ordered Rb1.5K0.5CaPb (Pm); r2SCAN+rVV10; calculated E_g 0.00 eV
MnPd5 (Amm2), +0.75% [100] uniaxial strain; GGA-PBEsol (remark: doubtful: the result may have an error that comes from the set-up or the analysis); maximum site-projected spin moment 3.916 μ_B